First-principles data

Formula, Space group, System, Theory, Remark, Specific surface energy [J m⁻²]
calcium lanthanum silver telluride CaLaAgTe3, "P2_1/m, no. 11", "(010)-oriented surface, 8.7 Å film", DFT-HSE06, doubtful: it includes the strain energy of another functional's geometry, 0.66
calcium platinum germanide CaPt4Ge2, "P4_2/mnm, no. 136", "(001)-oriented surface, 9.8 Å film", DFT-PBEsol, -, 1.53
W2MoGe2Si4, I4mm, "(110) surface, 6.9 Å film", DFT-HSE06, doubtful: it includes the strain energy of another functional's geometry, 2.39
lithium oxide LiO2, "Pbca, no. 61", "(100)-oriented surface, 7.7 Å film", DFT-r2SCAN, -, 0.62